Simulation summary

Formula	System	Theory	Remark	Lower bound on log10 of the ratio of uptake rates, Cu(111) to HfO2, at 250 °C	Lower bound on log10 of the ratio of uptake rates, Cu(111) to HfO2, at 400 °C	Lower bound on log10 of the ratio of uptake rates, Cu(111) to HfO2, at 550 °C	Upper estimate of log10 of the uptake rate on Cu(111) relative to HfO2 at 250 °C	Upper estimate of log10 of the uptake rate on Cu(111) relative to HfO2 at 400 °C	Upper estimate of log10 of the uptake rate on Cu(111) relative to HfO2 at 550 °C
pair of bare Cu(111) and, as its reference, amorphous HfO2 with 6.7 OH/nm²	initial uptake of MoO2Cl2 with no inhibitor, precursor pressure at the surface 10 Pa	transition-state theory on rev-vdW-DF2//r²SCAN+rVV10 (no better than guessing on published processes)	this method missed its lab check on sticking probabilities; first steps on ideal surfaces, not a film's selectivity; one patch of a glass that a learned potential made; the limits are for a further step that takes 1 s or no time; this approach missed its lab check on selectivity	-6.0	-8.4	-9.5	0.0	-0.1	-0.1